{"formula": "PtAu3", "sg": "P-6m2", "case": "(11-20) surface, 5.6 Å film", "xc": "hybrid DFT (HSE06)", "density of electronic states g(E) within roughly 0.2 eV on either side of the Fermi level [states/eV per atom]": 0.280}
{"formula": "Sr2AlNbO6", "sg": "I4/m", "case": "neutral missing Sr atom, 40-atom cell, from the pure elements", "xc": "SevenNet-l3i5 (machine-learned potential)", "E_f [eV]": 8.03}